Simulation summary

## InLa$_{2}$Zn (space group P4/mmm), (110) facet, t$_{film}$ = 13.3 Å
GGA-PBEsol results
N(E) within ~0.2 eV of E$_{F}$: 1.041 states/eV per atom

## F$_{8}$Ge$_{2}$Zr (space group C2/m), oxygen-for-fluorine substitution (site 3 of 3), substituted fraction x = 1/32
rVV10 results
remark: doubtful: the cells may differ in a second way, such as a distortion that only some of them made, so their differences needn't come from the stated change
substitutional energy: 2.4 eV

## Pd$_{2}$SnY (space group P6$_{3}$/mmc), neutral tin antisite on the palladium site, pure-element reservoirs, 32-atom supercell
HSE06 results
remark: doubtful: it includes the strain energy of another functional's geometry
formation enthalpy: 1.5 eV

## Ni$_{4}$Pt$_{3}$ (space group Immm)
GGA-PBEsol results
N(E) within ~0.2 eV of E$_{F}$: 1.450 states/eV per atom
spin polarisation in the vicinity of the Fermi level: -57.55 %
VRH shear modulus G: 103.4 GPa
modulus of elasticity (Hill average): 272.6 GPa
maximum local spin moment: 0.727 Bohr magnetons
ν (Hill average): 0.318

## Zn2Cd2SSe2Te (space group Amm2)
GGA-PBEsol results
harmonic mean of the directional hole effective masses: 0.153 m_0
energy of mixing ΔE$_{mix}$ (reference states: Cd$_{4}$SSe$_{2}$Te and Zn$_{4}$SSe$_{2}$Te, both in space group Amm2): 13.64 meV per atom
VRH shear modulus G: 20.23 GPa
modulus of elasticity (Hill average): 54.16 GPa
Γ-point frequency of the computational cell's topmost phonon branch: 254.2 cm^-1
ν (Hill average): 0.338

## In3N2P (space group P1), Si substituting for N (site 2 of 4), 1 in 16
r2SCAN+SOC results
remark: doubtful
substitutional energy: 1.6 eV

## Ga$_{4}$InN$_{5}$ (space group Cm), neutral gallium vacancy (site 3 of 4), 30-site supercell
HSE06 results
theoretical HOMO-LUMO energy gap ΔE$_{HL}$: 0.543 eV
cell spin magnetic moment: 3 Bohr magnetons
maximum local spin moment: 0.634 Bohr magnetons

## PdTa (space group P4/mmm), (110) facet, t$_{film}$ = 9.8 Å
GGA-PBEsol results
theoretical energy band gap: 0.0 eV

## BaCoFeP$_{2}$ (space group I$\bar{4}$m2), (100) facet, t$_{film}$ = 7.4 Å
LDA results
workfunction: 3.8 eV

## CHf$_{2}$ (space group Fd$\bar{3}$m)
r²SCAN results
N(E) within ~0.4 eV of E$_{F}$: 0.369 states/eV per atom

## Ca$_{2}$N$_{2}$S (space group C2/c)
HSE06 results
remark: doubtful
theoretical energy band gap: 0.4 eV

## AgAuMgSr (space group R3m), (11$\bar{2}$0) facet, t$_{film}$ = 14.0 Å
GGA-PBEsol results
theoretical energy band gap: 0.0 eV

## La3TiBi5 (space group P63/mcm), Ca substituting for La, 1 in 12
GGA-PBEsol results
substitutional energy: 0.6 eV

## Mo$_{3}$Nb$_{2}$W$_{6}$ (space group C2/m), (110) facet, t$_{film}$ = 13.2 Å
HSE06 results
theoretical energy band gap: 0.0 eV

## Hg3Se2Te (space group Cc), Cl substituting for Te, 1 in 6
PET-MAD-S 1.6 (machine-learned potential) results
substitutional energy: -0.8 eV

## GaPd$_{2}$Sc (space group P6$_{3}$/mmc), (10$\bar{1}$0) facet, t$_{film}$ = 11.1 Å
GGA-PBEsol results
N(E) within ~0.2 eV of E$_{F}$: 0.653 states/eV per atom

## AgMgZn$_{2}$ (space group I4/mmm), aluminum-for-zinc substitution, substituted fraction x = 1/16
r²SCAN results
remark: doubtful: the k-mesh, or the interpolation on it, may be too coarse
unit-cell edge length a: 4.049 Å
lattice parameter c: 7.853 Å

## Mo$_{4}$Ta$_{5}$ (space group I4/mmm), (101) facet, t$_{film}$ = 12.1 Å
r²SCAN results
theoretical energy band gap: 0.0 eV

## Pt$_{7}$Sc (space group Fm$\bar{3}$m), neutral platinum vacancy (next to 12 Pt), 32-site supercell
AM05 results
N(E) within ~0.4 eV of E$_{F}$: 1.052 states/eV per atom

## Ca$_{8}$Mg$_{3}$Zn$_{3}$ (space group Amm2)
MACE-MPA-0 (machine-learned potential) results
formation energy from the elements: -0.1 eV per atom

## IrNbTa$_{2}$ (space group P4$_{2}$/mmc), neutral tantalum vacancy, 32-site supercell
r²SCAN results
N(E) within ~0.4 eV of E$_{F}$: 0.616 states/eV per atom

## AlPd$_{5}$Pt$_{2}$ (space group Pbam), neutral palladium vacancy (site 3 of 3), 32-site supercell
SCAN+rVV10 results
N(E) within ~0.4 eV of E$_{F}$: 0.978 states/eV per atom

## Au$_{3}$GeSc$_{4}$ (space group R$\bar{3}$m), (10$\bar{1}$0) facet, t$_{film}$ = 4.1 Å
GGA-PBEsol results
surface energy: 1.4 J/m²

## N$_{6}$Y$_{5}$Zr (space group C2/m), (010) facet, t$_{film}$ = 15.3 Å
HSE06 results
N(E) within ~0.2 eV of E$_{F}$: 0.206 states/eV per atom

## MgNb2Ir3 (space group P4/mmm), (110) surface, 8.2 Å film
HSE06 results
remark: doubtful: it includes the strain energy of another functional's geometry
surface energy: 2.4 J/m²

## C15 Mo$_{2}$Zr (space group Fd$\bar{3}$m)
r²SCAN results
N(E) within ~0.4 eV of E$_{F}$: 0.572 states/eV per atom

## BiMnO3 (space group Pnma), (001) surface, 8.1 Å film
r²SCAN results
surface energy: 0.7 J/m²

## In5GaAs2Sb4 (space group P1), neutral Ga-on-Sb antisite (site 4 of 4), 36-atom cell, from the pure elements
HSE06 results
remark: doubtful: it includes the strain energy of another functional's geometry
formation enthalpy: 1.7 eV

## PtSrZn (space group Pnma), (010) facet, t$_{film}$ = 6.7 Å
AM05 results
N(E) within ~0.2 eV of E$_{F}$: 0.344 states/eV per atom

## Cu$_{2}$O$_{4}$Zn (space group R3m), neutral oxygen vacancy (site 2 of 4), pure-element reservoirs, 28-atom supercell
GGA-PBEsol results
formation enthalpy: 0.4 eV

## AlSi$_{2}$Zr$_{2}$ (space group Immm)
GGA-PBEsol results
bulk modulus B: 141 GPa

## ClHORb$_{2}$ (space group P2$_{1}$/m), (100) facet, t$_{film}$ = 12.5 Å
HSE06 results
surface energy: 0.2 J/m²